DFT results

According to r2SCAN, FeRh6Ir (space group Fm-3m, no. 225) has a mean Bader charge on iron atoms of 0.84 e, a mean Bader charge on rhodium atoms of -0.11 e and a mean Bader charge on iridium atoms of -0.21 e.

According to r²SCAN+rVV10, Cs2Te5 (space group Cmcm, no. 63) has an energy separation between the two highest valence bands of 0.20 eV.

At the r²SCAN+U level, NiRhNbO6 (space group P42nm, no. 102) shows an electric field gradient V_zz at Nb of 5.46 ×10²¹ V/m², a Nb quadrupolar asymmetry parameter η_Q of 0.55, a Nb quadrupolar coupling magnitude of 42.3 MHz and a frequency of the uppermost Nb NQR line of 6.87 MHz.

According to r2SCAN, ScCu4 (space group I4/m, no. 87) has a Bader volume averaged over Sc sites of 10.0 Å^3 and a Bader volume averaged over Cu sites of 14.0 Å^3.

According to r²SCAN+U, Ba3Mn2O8 (space group R-3m, no. 166) has an in-plane electron effective mass m*_ab of 2.4 m_0 and an electron effective mass along the c axis of 5.9 m_0.

According to r²SCAN+SOC, Sr3CrSbO7 (space group I4mm) has a m_orb(Cr) for M ∥ c of -0.023 Bohr magnetons and a m_orb(Cr) for M ∥ [110] of -0.027 Bohr magnetons.

According to r²SCAN+U, KVMoF6 (space group P312) has an average volume per atom of 16.6 A^3/atom.

At the r2SCAN level, Pd5AgAl6 (space group P2/m, no. 10) shows a bulk modulus B_0 of 160 GPa.

At the r²SCAN+rVV10 level, PdClF3 (space group P1, no. 1) shows a NN Pd–F separation of 1.93 Å and a shortest Cl–Cl bond length of 1.99 Å.

According to r2SCAN, Th(AsO4)Br (space group C2/m, no. 12) has an electron DOS effective mass of 3.7 m_0, an effective DOS N_c (T = 300 K) of 1.8e+20 cm⁻³, an energy separation to the next conduction band of 0.47 eV, a hole effective mass m_h* of 1.1 m_0, an effective hole mass for density of states calculations of 8.0 m_0 and a N_V (300 K) of 5.7e+20 cm⁻³.

According to r²SCAN+rVV10 shifted to the HSE06 gap, Cs2HgI4 (space group P21/m, no. 11) has a RI at 589 nm (vibration direction 45° from a) of 2.03, a n (λ = 589 nm, E at 24° to c) of 2.05 and a b-axis refractive index at 589 nm of 2.11.

At the r2SCAN level, Sc2Au6In (space group C2/m, no. 12) shows a rigidity modulus of 28.5 GPa, a Young's modulus of 79.3 GPa, a transverse contraction ratio of 0.39, a crystallographic density D_x of 13.8 g/cm^3, a bulk modulus of elasticity of 121 GPa and a universal elastic anisotropy index of 3.6.